With DFT-r2SCAN, we obtain for an O atom (bonded to 1 Ga and 3 Zn; 3.47 Å from the defect) at an O vacancy holding two H (charge 0; as two H on metals; the missing O was bonded to 2 In, 1 Ga and 1 Zn; nearest metals In at 2.1 Å, In at 2.1 Å, Ga at 2.3 Å, Zn at 2.8 Å and Ga at 3.3 Å) in amorphous 3:1:2 indium-gallium-zinc oxide (remark: not checked against measurements; a learned potential made the glass; includes a lasting rearrangement of the glass; with the core hole its sign may differ) an initial-state ΔBE(O 1s) vs. the O mean in the defect-free film of 0.10 eV and a defect-induced initial-state shift in the O 1s binding energy of the same atom of 0.23 eV.